Computed values

With r²SCAN, we obtain for Ti3Nb2C4 [C2/m] a ratio of absorption cross-section to particle volume for a small sphere suspended in water at wavelengths of 400 to 700 nm of 12 μm²/μm³ and a ratio of absorption cross-section to particle volume for a small sphere suspended in water at wavelengths of 700 to 1350 nm of 5.1 μm²/μm³.
Calculations on Ru2SbTe3 [#6] with r²SCAN yield a ratio of absorption cross-section to particle volume for a small sphere suspended in water at wavelengths of 400 to 700 nm of 7.2 μm²/μm³ and a ratio of absorption cross-section to particle volume for a small sphere suspended in water at wavelengths of 700 to 1350 nm of 2.5 μm²/μm³.